formula	symmetry	case	method	remark	ΔEf [eV]
rhodium palladium nickel germanide (RhPdNi2Ge2)	P4mm	neutral Rh-site vacancy, 24-atom simulation cell, with respect to the elemental phases	SevenNet-l3i5 (machine-learned potential)	-	0.77
Ti-Al compound Ti7Al6	R-3m	neutral Al-site vacancy, 52-atom simulation cell, Ti-rich chemical potentials	DFT (r2SCAN)	-	1.29
cesium telluride (Cs2Te3)	Immm	neutral Cs-site vacancy, 35-atom simulation cell, Cs-rich chemical potentials	DFT (r2SCAN)	-	2.82
Co-Ni-Ag-Al compound CoNi2AgAl4	P4/mmm	neutral Ni-on-Ag antisite defect, 32-atom simulation cell, with respect to the elemental phases	DFT (PBEsol)	-	-1.09
magnesium tantalum aluminum boride (Mg2TaAlB8)	P6/mmm	neutral Al-site vacancy, 48-atom simulation cell, with respect to the elemental phases	DFT (PBEsol)	-	2.42
potassium titanium niobium oxide (K3TiNb2O9)	P-3m1	neutral O-site vacancy (next to 2 Nb), 30-atom simulation cell, with respect to the elemental phases	hybrid DFT (HSE06)	doubtful: it includes the strain energy of another functional's geometry	-1.78
Ba-Pd-Ga-Sn compound Ba2Pd3Ga4Sn	C222	neutral H interstitial, 30-atom simulation cell, with respect to the elemental phases	vdW-DF2	doubtful: it includes the strain energy of another functional's geometry	0.35
V-Mo compound V2Mo7	P-3m1	neutral N interstitial, 36-atom simulation cell, Mo-rich chemical potentials	optB88-vdW	doubtful: it includes the strain energy of another functional's geometry	-0.27
Cd4S3Se	Pm	neutral Cd-site vacancy (site 2 of 4), 32-atom simulation cell, with respect to the elemental phases	DFT (r2SCAN)	-	4.59
V-Ni-Ga compound VNiGa	P63/mmc	neutral Ga-site vacancy, 36-atom simulation cell, with respect to the elemental phases	DFT (PBEsol)	-	1.24
cadmium mercury telluride (CdHg2Te3)	Pmm2	neutral Hg-site vacancy (site 3 of 3), 24-atom simulation cell, with respect to the elemental phases	r²SCAN-L	doubtful: it includes the strain energy of another functional's geometry	1.45
hafnium tantalum niobium nitride (Hf4TaNb3N8)	Pm	neutral Hf-site vacancy (site 2 of 4), 32-atom simulation cell, with respect to the elemental phases	r²SCAN-L	doubtful: it includes the strain energy of another functional's geometry	3.44
Y2FeC2	C2/m	neutral C vacancy (next to 1 Fe), 30-atom cell, from the pure elements	hybrid DFT (HSE06)	doubtful: it includes the strain energy of another functional's geometry	0.85
CaLaCuSSe2	Cmcm	neutral Cu vacancy, 36-atom cell, from the pure elements	DFT (r2SCAN)	-	1.03
hafnium zirconium nitride (HfZr5N3)	Cmmm	neutral Zr-site vacancy (site 4 of 4), 36-atom simulation cell, with respect to the elemental phases	PET-OMat-S (machine-learned potential)	-	3.59
magnesium cadmium mercury telluride (MgCd2HgTe4)	Amm2	neutral Mg-site vacancy, 32-atom simulation cell, with respect to the elemental phases	DFT (r2SCAN)	-	3.93
Nb2MoRu	Fm-3m	neutral N interstitial, 32-atom cell, from the pure elements	hybrid DFT (HSE06)	doubtful: it includes the strain energy of another functional's geometry	-0.22
magnesium hafnium nitride (MgHf3N4)	Pm-3m	neutral Mg-site vacancy, 32-atom simulation cell, with respect to the elemental phases	OFR2	doubtful	1.54
Mg3GeSi4N8	C2	neutral Mg-on-Si antisite defect (site 2 of 3), 32-atom simulation cell, with respect to the elemental phases	MACE-MPA-0 (machine-learned potential)	-	0.73
Sr-Rh-Ga compound SrRh4Ga6	P-6m2	neutral Ga-site vacancy (4-fold site), 33-atom simulation cell, with respect to the elemental phases	DFT (r2SCAN)	-	1.80
titanium manganese telluride (Ti2MnTe6)	P-3m1	neutral Mn-on-Ti antisite defect, 36-atom simulation cell, with respect to the elemental phases	r²SCAN+rVV10	-	1.39
K2Y4Cu4Se9	C2/m	neutral K vacancy, 38-atom cell, from the pure elements	r²SCAN+SOC	doubtful: it includes the strain energy of another functional's geometry	3.02
hafnium copper sulfide (Hf4CuS8)	I-4m2	neutral Hf-site vacancy, 26-atom simulation cell, with respect to the elemental phases	SevenNet-l3i5 (machine-learned potential)	-	5.68
Ag-Ga-Al compound AgGaAl5	P4/mmm	neutral Al self-interstitial, 28-atom simulation cell, with respect to the elemental phases	hybrid DFT (HSE06)	doubtful: it includes the strain energy of another functional's geometry	-0.21
Ba-Au compound Ba2Au3	R-3m	neutral Ba-site vacancy, 35-atom simulation cell, Au-rich chemical potentials	DFT (r2SCAN)	-	1.14
calcium palladium antimonide (Ca2Pd3Sb4)	I4/mmm	neutral Sb-on-Pd antisite defect (site 3 of 3), 36-atom simulation cell, with respect to the elemental phases	rev-vdW-DF2	doubtful: it includes the strain energy of another functional's geometry	2.20
LiYB4H16	P-42m	neutral H-site vacancy (site 1 of 3), 44-atom simulation cell, with respect to the elemental phases	r²SCAN+D3(BJ)	-	1.86
barium silver antimonide (BaAg3Sb2)	P-1	neutral N interstitial, 24-atom simulation cell, with respect to the elemental phases	r²SCAN+D3(BJ)	-	1.19
Ni4AuZn3	Pmma	neutral Au-on-Zn antisite (site 2 of 3), 32-atom cell, from the pure elements	DFT (r2SCAN)	-	0.71
Rb3AlF6	I4/m	neutral Rb vacancy (8-fold site), 30-atom cell, from the pure elements	hybrid DFT (HSE06)	doubtful: it includes the strain energy of another functional's geometry	7.44
Nb-Ru-Ni-Al compound NbRu3Ni2Al4	Amm2	neutral Al-site vacancy (next to 6 Al, 2 Ni and 6 Ru), 40-atom simulation cell, with respect to the elemental phases	DFT (PBEsol)	-	3.36
Pb4SSeTe2	P2/m	neutral Pb-site vacancy (next to 2 S, 1 Se and 3 Te), 32-atom simulation cell, with respect to the elemental phases	DFT (r2SCAN)	-	2.45